First-principles data

ωB97M(2)//PBE0-D3(BJ) gives the gas-phase reaction W(OMe)5 → WH(OMe)4 + HCHO (remark: not checked against measurements; the saddle lies below the separated products; the functionals disagree widely) an activation enthalpy at 298 K (one step) of 192.0 kJ/mol.